Calculated properties

## HgMgSe₂ in P6₃mc, hexagonal
MS2 results
heat of formation: -0.8 eV/atom

## Fe₂Co₂NiPt in P4mm, tetragonal, 1 + 1 superlattice
DFT (PBE) results
remark: doubtful: it includes the strain energy of another functional's geometry
heat of formation: 0.0 eV/atom

## BaSrHf₂O₆ in Fm-3m, cubic
DFT (r2SCAN) results
heat of formation: -3.7 eV/atom

## PtAu in P-6m2, hexagonal
PET-OMat-S (machine-learned potential) results
heat of formation: 0.0 eV/atom

## Sr₂N (strontium subnitride) in R-3m, rhombohedral
optB88-vdW results
heat of formation: -0.7 eV/atom

## ThZn₂ in P6/mmm, hexagonal
MACE-MPA-0 (machine-learned potential) results
heat of formation: -0.3 eV/atom

## L10 NiPd in P4/mmm, tetragonal, 1 + 1 superlattice
DFT (r2SCAN) results
remark: doubtful: it includes the strain energy of another functional's geometry
heat of formation: 0.0 eV/atom

## Cd₃ZnS₂TeSe in Pm, monoclinic, 1 + 1 superlattice
DFT (PBE) results
heat of formation: -0.5 eV/atom

## Fe₂CoNi₂ in Cm, monoclinic
DFT (r2SCAN) results
remark: doubtful: it includes the strain energy of another functional's geometry
heat of formation: 0.0 eV/atom

## TiW₂ in Fmmm, orthorhombic
vdW-DF-cx results
remark: doubtful: it includes the strain energy of another functional's geometry
heat of formation: 0.0 eV/atom

## MgCdZn₂S₃Te in Pmm2, orthorhombic, 1 + 1 superlattice
DFT (r2SCAN) results
remark: doubtful: it includes the strain energy of another functional's geometry
heat of formation: -1.0 eV/atom

## ZrS₂ (zirconium disulfide), isolated sheet
DFT (r2SCAN) results
remark: doubtful: it includes the strain energy of another functional's geometry
heat of formation: -1.8 eV/atom